{"formula": "Si dangling bond (backed by two O and one Si) with added S near the interface of SiO2 on Si0.75Ge0.25(110) strained to Si", "case": "1.4 Å from interface 1 on the amorphous SiO2 side", "xc": "HISS", "remark": "one site in one model; the site was built around H, so may be tight; a lower structure may be missing; the passivant also bonds to other atoms; not checked against measurements", "passivation reaction energy (negative if exothermic) exchanging atoms with orthorhombic S8 (Fermi level at mid-gap of Si0.75Ge0.25) [eV]": -1.16, "passivation reaction energy (negative if exothermic) from H2S, releasing H2 (Fermi level at mid-gap of Si0.75Ge0.25) [eV]": -0.66}
{"formula": "normal As–As bond plus one extra S atom near the interface of Al2O3 with As-terminated In0.5Ga0.5As(001)", "case": "1.2 Å into the In0.5Ga0.5As from its upper (001) interface with Al2O3, arsenic-terminated (interface 1)", "xc": "HSE06", "remark": "one site in one model; the passivant doesn't stay bonded at the defect; includes a wider rearrangement of the stack; not checked against measurements", "passivation reaction energy (negative if exothermic) exchanging atoms with orthorhombic S8 (Fermi level at mid-gap of In0.5Ga0.5As) [eV]": -0.52, "passivation reaction energy (negative if exothermic) from H2S, releasing H2 (Fermi level at mid-gap of In0.5Ga0.5As) [eV]": -0.10}
{"formula": "Si DB (N_3 back-bonds) with added S, Si3N4 on polar GaN, near-interface", "case": "interface 2 between GaN (N face, (000-1)) and amorphous Si3N4, 1.0 Å into the Si3N4", "xc": "r2SCAN", "remark": "one site in one model; the site was built around H, so may be tight; a lower structure may be missing; the passivant also bonds to other atoms; its rebonding leaves an atom further out short of a bond; not checked against measurements", "passivation reaction energy (negative if exothermic) exchanging atoms with orthorhombic S8 (Fermi level at mid-gap of GaN) [eV]": 0.36, "passivation reaction energy (negative if exothermic) from H2S, releasing H2 (Fermi level at mid-gap of GaN) [eV]": 0.64}